Computed values

Within PBEsol ΔSCF on r2SCAN+rVV10 geometries, a C atom (in a molecule with no bond to the surface; bonded to 3 H and C) of intact adsorbed Si(nPr)(OMe)3 on (101)-oriented α-cristobalite SiO2 with a single-silanol surface concentration of 4.9 × 10¹⁴ cm⁻² (surface concentration Γ = 0.61 nm⁻²) (remark: not checked against measurements) is found to have a core-level C 1s binding-energy shift (relative to C bonded to 3 H and C in gaseous Si(nPr)(OMe)3) of 0.60 eV.
Within PBEsol ΔSCF on r2SCAN+rVV10 geometries, a C atom (in C6H18N3Zr; bonded to 3 H and N; one of 6 alike) of reacted Zr(NMe2)4 (split into C6H18N3Zr (on Hf and O) and C2H7N (with H from the slab, with no bond to the surface)) on hydroxylated monoclinic HfO2(-111) surface (2.3 terminal OH/nm², 2.3 bridging OH/nm²) (surface concentration Γ = 0.76 nm⁻²) (remark: not checked against measurements; other products may be lower) is found to have a core-level C 1s binding-energy shift (relative to C bonded to 3 H and N in gaseous Zr(NMe2)4, a mean over 8 such atoms) of -0.17 eV.